First-principles data

Crystal  System  Functional  Remark  Result
low-density non-crystalline InGaZnO₄ (mass density 5.24 g/cm³)  O atom (bonded to 2 Ga and 1 Zn at 1.83 to 1.94 Å), non-defective cell, melt-quench realization 4  LAK on r2SCAN geometries  such values missed their lab check; a learned potential made the glass  ¹⁷O C_Q 4.50 MHz
amorphous 5:1:3 indium-gallium-zinc oxide  O atom (bonded to 4 In; 3.38 Å from the defect) at an O vacancy holding one H (charge -1; as H on metal; the missing O was bonded to 1 Ga and 2 Zn; nearest metals In at 1.6 Å, In at 1.8 Å, Zn at 1.9 Å, Zn at 3.5 Å and In at 3.6 Å)  LAK on r2SCAN geometries  such values missed their lab check; a learned potential made the glass; it may ionize in a larger cell; metals trap two of the electrons, and in HSE06 such forms are almost never as stable as charge +1  ¹⁷O C_Q 1.43 MHz
amorphous In-Ga-Zn oxide (In:Ga:Zn = 10:1:1)  O atom (bonded to 4 In at 2.12 to 2.40 Å), defect-free, quenched sample 4  DFT-r2SCAN  such values missed their lab check; a learned potential made the glass  ¹⁷O C_Q 2.41 MHz; quadrupolar asymmetry parameter η_Q 0.61
amorphous 4:2:3 indium-gallium-zinc oxide  O atom (bonded to 1 In, 1 Ga and 1 Zn; to 2 In and 1 Ga without the defect; 2.48 Å from the defect) at interstitial H (charge -1; as H on metal; nearest metals In at 1.8 Å, In at 2.0 Å, Ga at 2.8 Å, Zn at 3.3 Å and Zn at 3.4 Å)  HSE06 on r2SCAN geometries  such values missed their lab check; a learned potential made the glass; usually not the lowest form at this charge; includes a lasting rearrangement of the glass  ¹⁷O C_Q 4.78 MHz
amorphous 1:3:2 indium-gallium-zinc oxide  O atom (bonded to 1 In and 2 Ga; 3.15 Å from the defect) at an O vacancy holding one H (charge -1; as H on metal; the missing O was bonded to 2 In, 1 Ga and 1 Zn; nearest metals Ga at 1.8 Å, In at 1.9 Å, Zn at 2.6 Å, In at 3.0 Å and Ga at 3.6 Å)  DFT-r2SCAN  such values missed their lab check; a learned potential made the glass; it may ionize in a larger cell; metals trap two of the electrons, and in HSE06 such forms are almost never as stable as charge +1  ¹⁷O C_Q 3.90 MHz; quadrupolar asymmetry parameter η_Q 0.76
amorphous 2:1:2 indium-gallium-zinc oxide  O atom (bonded to 1 In and 2 Ga; 1.61 Å from the defect) at interstitial H (charge -1; as a hydroxyl; nearest metals Zn at 2.4 Å, Ga at 2.5 Å, Ga at 2.6 Å, In at 2.8 Å and Ga at 2.8 Å)  DFT-r2SCAN  such values missed their lab check; a learned potential made the glass; the structure isn't a minimum in HSE06; it may ionize in a larger cell; metals trap two of the electrons, and in HSE06 such forms are almost never as stable as charge +1; includes a lasting rearrangement of the glass  ¹⁷O C_Q -3.56 MHz; quadrupolar asymmetry parameter η_Q 0.81
glassy Ga₂O₃  O atom (bonded to 3 Ga; 1.43 Å from the defect) at an O vacancy (charge +2; the missing O was bonded to 3 Ga; nearest metals Ga at 1.9 Å, Ga at 2.1 Å, Ga at 2.3 Å, Ga at 3.0 Å and Ga at 3.1 Å)  LAK on r2SCAN geometries  such values missed their lab check; a learned potential made the glass; includes a lasting rearrangement of the glass  ¹⁷O C_Q 5.82 MHz
amorphous 1:3:6 indium-gallium-zinc oxide  O atom (neighbours Ga at 1.88 Å (which has 4 O), Zn at 2.03 Å (4 O), Zn at 2.04 Å (4 O), Zn at 2.08 Å (3 O); 2.91 Å from the defect) at interstitial H (charge -1; as H on metal; nearest metals Zn at 1.7 Å, Zn at 1.7 Å, Zn at 2.9 Å, Ga at 3.0 Å and Zn at 3.3 Å)  LAK on r2SCAN geometries  such values missed their lab check; a learned potential made the glass; usually not the lowest form at this charge; includes a lasting rearrangement of the glass  ¹⁷O C_Q -2.16 MHz; quadrupolar asymmetry parameter η_Q 0.54